Calculated properties

At the HSE level, MgCdZn<sub>4</sub>S<sub>6</sub> (Cm) shows a theoretical smallest valence-to-conduction band gap at the same k-point of 3.261 eV. According to optB88-vdW, PtRhNiAl<sub>3</sub> (P4mm) has a mean density of states in a window of roughly ±0.4 eV centred on E<sub>F</sub> of 0.393 states/eV per atom. At the PET-OMat-S (machine-learned potential) level, CaZrSiGeO<sub>7</sub> (P1) (-1.6% biaxial strain in the (001) plane) shows a volume per atom of 13.1 Å3/atom. According to r²SCAN, NbNiSi (Imma) has a cell length a of 4.773 Å, a b of 4.890 Å, a unit cell dimension c of 6.672 Å, a crystallographic density D<sub>x</sub> of 7.663 g/cm^3 and an average distance from each atom to its closest neighbor of 2.512 Å. According to rev-vdW-DF2, PtMoS4 (C2/m) has a volume per atom of 18.5 Å3/atom. According to r2SCAN+rVV10, Ti<sub>2</sub>SnPtS<sub>8</sub> (P3m1) has an orientationally averaged effective hole mass (harmonic average) of 2.044 mₑ. According to LAK, RhCo<sub>3</sub>Ag<sub>3</sub>Cu (P-4m2) has a net spin moment of 0.83 μB/atom. According to rVV10, C<sub>2</sub>H<sub>2</sub>Cl<sub>4</sub> (P2<sub>1</sub>/c) has an E<sub>form</sub> of -0.34 eV atom⁻¹. At the r²SCAN level, SnZn5SeTe5 (Cm) shows an E<sub>form</sub> of -0.37 eV atom⁻¹. At the r²SCAN level, ZrTa3Pt2Ge4 (P-1) shows a mean density of states in a window of roughly ±0.4 eV centred on E<sub>F</sub> of 0.346 states/eV per atom and a configurational energy (Cm ordering taken as zero) of -7.779 meV atom⁻¹. According to PBEsol+D3(BJ), Ca<sub>2</sub>PbI<sub>6</sub> (P-31m) has an elastic constant C<sub>13</sub> of 14.84 GPa, an elastic constant C<sub>33</sub> of 32.52 GPa, an elastic constant C<sub>44</sub> of 12.21 GPa and a Poisson's ratio (Voigt–Reuss–Hill average) of 0.288. At the r2SCAN+D3(BJ) level, NbSn<sub>2</sub>SSe<sub>5</sub> (P3m1) shows a mean density of states in a window of roughly ±0.2 eV centred on E<sub>F</sub> of 0.278 states/eV per atom. At the GGA-PBEsol level, ScHf5N6 (C2/m) (at 4 GPa) shows a mean density of states in a window of roughly ±0.4 eV centred on E<sub>F</sub> of 0.261 states/eV per atom. According to HSE, LiHfPtGa (F-43m) has a theoretical smallest valence-to-conduction band gap at the same k-point of 2.596 eV, an orientationally averaged effective hole mass (harmonic average) of 0.539 mₑ and a median ħω of optical transitions of 4.094 eV. According to MACE-MPA-0 (machine-learned potential), BaVNiP<sub>2</sub> (I-4m2) has an elastic constant C<sub>44</sub> of 42.35 GPa, a Poisson's ratio (Voigt–Reuss–Hill average) of 0.264, a longitudinal wave speed c<sub>L</sub> in a polycrystal of 5.039 km s⁻¹, a polycrystalline transverse sound velocity of 2.853 km s⁻¹ and a Debye temperature derived from elastic moduli of 350.2 K. At the LC-ωPBE level, NaBaCoH<sub>6</sub> (F-43m) (+2.25% shear strain between [110] and [001]) shows a theoretical smallest valence-to-conduction band gap at the same k-point of 9.701 eV, a strain energy E<sub>s</sub> of 0.281 meV atom⁻¹ and a shear stress σ<sub>s</sub> of 0.325 GPa.